First-principles data

We ran HSE06 on r2SCAN geometries on an O atom (bonded to 1 Ga and 2 Zn; 2.71 Å from the defect) at an O vacancy with one H 2.1 Å away (charge +1; as H on metal; the missing O was bonded to 3 Ga; the metals nearest to the vacant site are Ga at 1.9 Å, Ga at 2.2 Å, Ga at 2.4 Å, Zn at 2.6 Å and Zn at 2.7 Å) in amorphous GaZnO_x (Ga/Zn = 1/2) (remark: such values missed their lab check; a learned potential made the glass) and found that its electric quadrupole coupling constant C_Q of the O-17 nucleus is -4.81 MHz.